Calculations on the Sc-Nb pair (ScZr–NbZr) in monoclinic O2Zr (P21/c) (charge +1, spin 1/2, about C1 symmetry, nucleus: Sc with 7 O at 2.12 to 2.31 Å, part of the defect, 2.2 Å from the atom with the most spin) with HSE (remark: a lower, rearranged state exists) yield a net spin on the atom (in its Voronoi cell) of -0.007 electrons, a net s spin on the atom (in its PAW sphere) of -0.001 electrons, a net p spin on the atom (in its PAW sphere) of -0.002 electrons and a net d spin on the atom (in its PAW sphere) of -0.007 electrons.
With r²SCAN, we obtain for an O atom (bonded to 2 Ga and 1 Zn; 3.21 Å from the defect) at an O vacancy holding one H (charge +1; as H on metal; the missing O was bonded to 1 Ga and 2 Zn; nearest metals Zn at 1.6 Å, Zn at 1.9 Å, Ga at 2.8 Å, Ga at 3.2 Å and Ga at 3.4 Å) in amorphous Ga-Zn-O with Ga:Zn = 1:1 (remark: not checked against measurements; a learned potential made the glass; includes a lasting rearrangement of the glass; without the cell's charged background, about 0.2 eV higher per unit of positive charge; with the core hole its sign may differ) an initial-state O 1s binding-energy shift (relative to its element's mean in the defect-free film) of -0.01 eV and an initial-state O 1s binding-energy shift (relative to the same atom without the defect) of -0.14 eV.
Calculations on the decomposition of the NiI adsorbate to Ni and I adatoms on aluminum-terminated Ni2Al3(10-11) with harmonic transition-state theory on rev-vdW-DF2 (remark: this method missed its lab check on barriers) yield a log10 of the forward rate constant in s⁻¹ (200 °C) of 8.0, a log10 of the forward rate constant in s⁻¹ (300 °C) of 8.7, a log10 of the forward rate constant in s⁻¹ (400 °C) of 9.3 and a log10 of the backward rate constant in s⁻¹ (300 °C, per site at unit coverages) of 10.9.
With r2SCAN on r2SCAN+rVV10 geometries, we obtain for the reaction Ge-Ge + NH3 → Ge-NH2 + H-Ge of one molecule with one Ge-Ge bond in GeSe (amorphous) (at one 2.5 Å bond picked for a low transition state and for a low product, with the attacked Ge bonded to 3 Se and 1 Ge, and the leaving Ge to 4 Ge at angles of 82°, 107° and 112° to the bond) (remark: the same calculation in r2SCAN+rVV10 missed its lab check on reaction energies; a learned potential made the glass) a reaction energy (from the free gas and the empty glass, negative if favourable) of 0.61 eV.
With r2SCAN + Kubo-Greenwood on PBEsol geometries, we obtain for amorphous Ti30Si45N25 (a-Ti30Si45N25) (static configuration from a melt quench) (remark: this method missed its lab check on glasses; glasses richer in Si come out far too low; quenched so fast that a real film may be bonded otherwise; a learned potential made the glass) a residual resistivity of 225 μΩ cm.
Calculations on aqueous [Ru(C2H7NO)2(H2O)2]²⁺ (octahedral, singlet, ligand bound by 2 alcohol OH and 2 amine N, protonated at coordinated alcohol O ×2; ligand, in any protonation state: ethanolamine) with ωB97M-V/SMD//B3LYP-D4 with 12 explicit outer waters yield a total intrinsic atomic orbital charge on the outer waters of 0.37 e.
With harmonic transition-state theory on rev-vdW-DF2, we obtain for the elementary step Hf(NH)Cl2* → HfNCl2* + H* at the Hf/N-terminated (100) surface of HfN (remark: this method missed its lab check on barriers; the barrier may be too low, as DFT didn't follow the whole path) a log10 of the forward rate constant in s⁻¹ (200 °C) of 3.5, a log10 of the forward rate constant in s⁻¹ (300 °C) of 5.1, a log10 of the forward rate constant in s⁻¹ (400 °C) of 6.2 and a log10 of the backward rate constant in s⁻¹ (300 °C, per site at unit coverages) of 4.4.
Calculations on Ir interstitial in a-ZrSiO4 (EF at midgap) with HSE06 on r2SCAN geometries (remark: not checked against measurements; a learned potential made the glass) yield a most stable charge state of 1 e.
Calculations on In interstitial in a-Ru70Ta30 (largest interstitial voids as initial sites, relaxed, arithmetic mean over sites) with PBEsol on r2SCAN geometries (remark: not checked against measurements; a learned potential made the glass; other atoms move most in some hops) yield a solution energy at the easiest hop's saddle (against bulk In) of 2.39 eV.
Calculations on B on Si's site next to Mg on Si's site in 4H-SiC (P63mc) (4H polytype, charge 0, spin 3/2, on the quasi-cubic site of Si and the quasi-cubic site of Si, about C1 symmetry, nucleus: Mg with 4 C at 2.12 to 2.16 Å, part of the defect, 2.12 Å from the atom with the most spin) with PBEsol on HSE06 geometries (remark: the ground state is unsure) yield a net spin on the atom (in its Voronoi cell) of 0.127 electrons.
Calculations on a substitutional Li atom (LiTa) in cubic Ta (Im-3m) with r²SCAN (remark: not checked against measurements) yield a solution energy (against bulk Li) of 1.69 eV.
With rev-vdW-DF2, we obtain for an ordered monolayer of the phosphonic acid C11H25O4P (R-PO(OH)2 → RPO3H* + H*, R = 11-hydroxyundecyl, H* on a surface anion) on pristine AlN(10-10) (remark: not checked against measurements; a small difference, which magnifies errors; at one density or more, protons moved, so the layer isn't quite the equation's product) a reaction energy per added molecule (on going from 2.59 to 3.24 per nm², negative if favourable) of -7.4 eV.
With ωB97M-V//PBE0-D3(BJ), we obtain for the gas-phase reaction Cu(acac)(PH3) → Cu(acac) + PH3 (acac: acetylacetonato) (remark: this method missed its lab check) a Gibbs energy of reaction at 500 K and 1 bar of 57 kJ/mol and a Gibbs energy of reaction at 700 K and 1 bar of 28 kJ/mol.
Calculations on an In atom (bonded to 6 O; 3.06 Å from the defect) at interstitial H (charge -1; as H on metal; nearest metals In at 1.9 Å, In at 2.0 Å, In at 2.9 Å, In at 3.1 Å and In at 3.3 Å) in amorphous In-Zn oxide (In:Zn = 5:1) with HSE06 on r2SCAN geometries (remark: such values missed their lab check, which had only other elements; a learned potential made the glass; usually not the lowest form at this charge; includes a lasting rearrangement of the glass) yield a quadrupole coupling C_Q of ¹¹⁵In of 156 MHz.
Calculations on the aqueous conversion of [Ba(C2H4O7P2)(H2O)4]²⁻ (distorted capped trigonal prismatic, singlet, ligand bound by 3 phosphoryl O, protonated at alcohol O) to [Ba(C2H4O7P2)(H2O)6]²⁻ (dodecahedral, singlet, ligand bound by 2 phosphoryl O, protonated at alcohol O) (balanced by liquid water; ligand, in any protonation state: 1-hydroxyethane-1,1-diphosphonate) with LC-ωPBE-D3(BJ)/SMD//B3LYP-D4 with no outer waters (remark: not checked against measurements) yield a standard Gibbs energy change at 25 °C of 18.1 kJ/mol.
Calculations on the Ti-Al pair (TiHf–AlHf) in o-HfO2 (Pca21) (charge 0, spin 1/2, about C1 symmetry, nucleus: Hf with 7 O at 2.02 to 2.26 Å, 2.23 Å from the atom with the most spin) with PBEsol on HSE06 geometries (remark: a lower, rearranged state exists; the electron may be partly the host's own) yield a net spin on the atom (in its Voronoi cell) of -0.005 electrons.
Calculations on the conversion of cyclo[C(CH3)N(CH3)SiN(CH3)]* into SiN(C(CH3)(NCH3))(CH3)* on cobalt(0001) with RPBE//rev-vdW-DF2 yield an activation barrier from the adsorbed reactant of 0.38 eV.
Calculations on SiICH3 on the Mo/Si-terminated (110) surface of tetragonal MoSi2 with RPBE//rev-vdW-DF2 (remark: the same calculation in rev-vdW-DF2 missed its lab check; some starts fell apart, so it may be short-lived) yield a formation energy (against CH4(g), SiH4(g), HI(g) and H2(g)) of -0.79 eV.
With CCSD(T)//ωB97X-D3(BJ), we obtain for the metathesis reaction SiF4 + SiCl4 → SiClF3 + SiCl3F in the gas phase (remark: not checked against measurements) an activation enthalpy at 298 K (from separated reactants, singlet path) of 188.3 kJ/mol.
Calculations on CH3 adsorbed on Al/Cu-terminated η2-CuAl(001) (axes b < c < a) with detailed balance with unit sticking on rev-vdW-DF2 (remark: this method missed its lab check on binding energies) yield a log10 of the desorption rate constant in s⁻¹ (200 °C) of -9.4, a log10 of the desorption rate constant in s⁻¹ (300 °C) of -5.0 and a log10 of the desorption rate constant in s⁻¹ (400 °C) of -2.0.
With r2SCAN+rVV10, we obtain for the reaction Zn-O + H2 → Zn-H + H-O of one molecule with one Zn-O bond in InGaZnO4 (amorphous) (local environment of one typical 1.99 Å bond: 4 O around the attacked Zn, 3 Zn and 1 In around the departing O, with angles of 107°, 108° and 126° to the bond at the latter) (remark: not checked against measurements; a learned potential made the glass; the search is unsure in glasses with a metal) an energy of the molecule beside the bond before it reacts (relative to the free gas and the empty glass) of 0.75 eV.
Calculations on the reaction Al(Me-amd)I2* → Al(Me-amd)I* + I* on Al-terminated NiAl(100) (Me-amd: N,N'-dimethylacetamidinate) with harmonic transition-state theory on r2SCAN+rVV10//rev-vdW-DF2 (remark: the same calculation in rev-vdW-DF2 missed its lab check on barriers; a bond is so stretched that an adsorbate may be little more than its pieces; close to its periodic image, so may depend on the cell's size; no saddle was found on the path) yield a log10 of the forward rate constant in s⁻¹ (200 °C) of 11.3, a log10 of the forward rate constant in s⁻¹ (300 °C) of 11.7 and a log10 of the forward rate constant in s⁻¹ (400 °C) of 11.9.
With r²SCAN, we obtain for a Ga atom (bonded to 4 O; 3.73 Å from the defect) at an O vacancy holding one H (charge +1; as H on metal; the missing O was bonded to 1 In and 2 Ga; nearest metals Ga at 1.6 Å, In at 2.5 Å, Ga at 2.8 Å, Ga at 2.8 Å and In at 3.2 Å) in a-InGaZnO (In:Ga:Zn = 2:3:1) (remark: such values missed their lab check; a learned potential made the glass; includes a lasting rearrangement of the glass) a quadrupole coupling C_Q of ⁷¹Ga of -7.7 MHz and a field-gradient asymmetry η of 0.87.
Calculations on Sn substituting for Al at the Σ3 (111)[1-10] symmetric tilt grain boundary in CsCl-type RuAl (6.49 solute atoms per nm²) with r2SCAN + Landauer transport (remark: this method missed its lab check on pure metals' clean boundaries; may not be converged) yield a specific resistance added to the clean boundary's of -0.51 fΩ m², a specific resistance of 0.990 fΩ m², a mean electron reflection probability of 57.8 % and a Landauer conductance per area of 0.5845 ×10¹⁵ S/m².
With optB88-vdW//rev-vdW-DF2, we obtain for Mo(CH3C(O)CHC(CH2)O)(acac) adsorbed on Mo(111) (acac: acetylacetonate) (remark: the same calculation in rev-vdW-DF2 missed its lab check) a formation energy (against Mo(s), CH4(g), H2O(g) and H2(g)) of 5.08 eV.
Calculations on a near-interface Si dangling bond with two Si and one Ge back-bonds in the HfO2/SiO2/Si-strained Si0.5Ge0.5(001) stack (0.5 Å into the Si0.5Ge0.5 from interface 1, the upper (001) face of Si0.5Ge0.5 against SiO2, total charge 0, reaction: Si-H → bare Si + H in a nearby bond) with RPBE + transition-state theory with a kT/h prefactor (remark: one path at one site in one model; the same calculation in HSE06 missed its lab check) yield a log10 of the zero-point-corrected forward rate per second (at 125 °C) of -15.3 and a log10 of the zero-point-corrected forward rate per second (at 400 °C) of -3.5.
Calculations on NH-precovered Ru(0001) (9.8 NH per nm²) with adsorbed H2 (slab cell with a surface area of 1.02 nm²) with RPBE//rev-vdW-DF2 (remark: the same calculation in rev-vdW-DF2 missed its lab check on clean surfaces) yield an adsorption energy (negative if bound) of 0.02 eV.
With HISS, we obtain for an O vacancy with added H near the interface of amorphous Al2O3 on SnO(001) (z = 1.1 Å into amorphous Al2O3, with z = 0 at interface 1) (remark: one site in one model; one charge is only metastable; a nearby site is lower; a lower state of another sort isn't counted; the same calculation in HSE06 missed its lab check) a transition level above valence band of SnO (+1/0) of 1.49 eV and a transition level above valence band of SnO (+1/-1) of 0.99 eV.
With r2SCAN molecular dynamics, we obtain for the recoil ejection of AlF from the surface of initially bare α-Al2O3(0001), then modified (O replaced by 2 F: 7.3 per nm²) (kick along the outward normal to the group AlF as a whole, which has 1 Al-O and 2 Al-F bonds to the surface and whose Al lies 0.88 Å below the highest atom, 1.37 nm² cell at 0 K, one trajectory after a recoil of 8.51 eV, the departing fragment being the kicked atoms with any ligands that hung on them, less any that have broken away) a greatest force pulling the departing fragment back of 4.92 eV/Å and a rise of the departing fragment at the greatest force of 1.10 Å.
Calculations on the Ti-La pair (TiHf–LaZr) in HfO4Zr (Pc) (polar orthorhombic phase, Hf and Zr in alternate (001) planes, charge 0, spin 1/2, about C1 symmetry, nucleus: Zr with 7 O at 2.03 to 2.29 Å, 2.17 Å from the atom with the most spin) with DD-PBE0 on HSE06 geometries (remark: a lower, rearranged state exists; the isotropic part lacks core polarization) yield an axial ⁹¹Zr hyperfine coupling b (A∥ = a + 2b) of -0.47 MHz.
With r2SCAN+rVV10 + harmonic transition-state theory on rescaled r2SCAN geometries and vibrations, we obtain for migration of the B interstitial in hexagonal Pd2Si (P-62m) (fastest diffusion direction, nearly isotropic, p(B2H6) = p(H2) = 1 bar, assuming a dilute solution and no compound formation) (remark: not checked against measurements; beyond the dilute limit, so only a formal value) a log10 of the permeability in atoms/(m s) (400 °C) of 11.5 and a log10 of the permeability in atoms/(m s) (800 °C) of 17.7.
With ωB97M-V//ωB97X-D3(BJ), we obtain for the gas-phase dissociation Ni(CO)3(py)⁻ (in loosely held pieces) → Ni(CO)3⁻ + pyridine (py: pyridine) (remark: not checked against measurements; the double hybrid and the other functionals disagree) a dissociation energy at 0 K of 0.32 eV.